Calculations on Ge2Sc2Te5 (#164) with rev-vdW-DF2 yield a computed lowest direct bandgap of 0.773 eV.

With HSE06, we obtain for the V-Fe-Al compound VFe2Al (#225) a computed lowest direct bandgap of 1.405 eV.